compound  system  method  remark  result
amorphous In-Ga-Zn-O (In:Ga:Zn = 4:2:3)  In atom (neighbours O at 2.09, 2.09, 2.12, 2.17 and 2.20 Å; nearest metal In at 3.05 Å; 2.41 Å from the defect) at interstitial H (charge +1; as a hydroxyl; nearest metals Zn at 2.4 Å, In at 2.4 Å, In at 2.7 Å, In at 2.8 Å and In at 3.0 Å)  HSE06 on r2SCAN geometries  such values missed their lab check, which had only other elements; a learned potential made the glass  C_Q(¹¹⁵In) 272 MHz; EFG asymmetry parameter η 0.28
amorphous InGaZnO4 generated with a cooling rate of 3 K/ps  In atom (bonded to 5 O; 3.37 Å from the defect) at an O vacancy (charge +2; the missing O was bonded to 1 In, 1 Ga and 1 Zn; nearest metals Ga at 2.2 Å, In at 2.3 Å, Zn at 2.3 Å, Zn at 2.7 Å and Zn at 3.2 Å)  LAK on r2SCAN geometries  such values missed their lab check, which had only other elements; a learned potential made the glass  C_Q(¹¹⁵In) -187 MHz
amorphous In-Ga-Zn-O (In:Ga:Zn = 2:1:3)  In atom (bonded to 5 O at 2.01 to 2.32 Å), defect-free, melt-quenched sample 2  LAK on r2SCAN geometries  such values missed their lab check, which had only other elements; a learned potential made the glass  C_Q(¹¹⁵In) 258 MHz
glassy In2O3  In atom (bonded to 6 O at 2.06 to 2.61 Å), defect-free, melt-quenched sample 4  LAK on r2SCAN geometries  such values missed their lab check, which had only other elements; a learned potential made the glass  C_Q(¹¹⁵In) 186 MHz
amorphous In-Ga-Zn-O (In:Ga:Zn = 3:1:1)  In atom (neighbours O at 2.02, 2.03, 2.09 and 2.16 Å; nearest metal In at 3.23 Å; 2.1 Å from the defect) at an O vacancy (charge +2; the missing O was bonded to 3 In; nearest metals In at 2.1 Å, In at 2.2 Å, In at 2.3 Å, In at 3.2 Å and In at 3.3 Å)  LAK on r2SCAN geometries  such values missed their lab check, which had only other elements; a learned potential made the glass  C_Q(¹¹⁵In) 309 MHz; EFG asymmetry parameter η 0.67
In-Zn-O in the amorphous phase (In:Zn at. ratio 1:2)  In atom (bonded to 5 O; to 6 O without the defect; 2.33 Å from the defect) at an O vacancy (charge 0; the missing O was bonded to 3 In and 1 Zn; nearest metals In at 1.2 Å, Zn at 2.1 Å, In at 2.3 Å, In at 3.1 Å and In at 3.2 Å)  HSE06 on r2SCAN geometries  such values missed their lab check, which had only other elements; a learned potential made the glass; the structure isn't a minimum in HSE06  C_Q(¹¹⁵In) -246 MHz
amorphous In-Ga-Zn oxide (In:Ga:Zn = 5:1:6)  In atom (bonded to 6 O at 2.12 to 2.26 Å), defect-free, quenched sample 2  HSE06 on r2SCAN geometries  such values missed their lab check, which had only other elements; a learned potential made the glass  C_Q(¹¹⁵In) -117 MHz
amorphous In-Ga-Zn-O (In:Ga:Zn = 1:1:2)  In atom (bonded to 5 O and 1 H; to 5 O without the defect; 2.05 Å from the defect) at interstitial H (charge -1; as H on metal; nearest metals Zn at 1.7 Å, In at 2.1 Å, Zn at 2.3 Å, Ga at 2.6 Å and In at 3.2 Å)  HSE06 on r2SCAN geometries  such values missed their lab check, which had only other elements; a learned potential made the glass; usually not the lowest form at this charge  C_Q(¹¹⁵In) -246 MHz